First-principles data

- InNbTi [No. 107]: r2SCAN+rVV10 average volume per atom 19 Å³/atom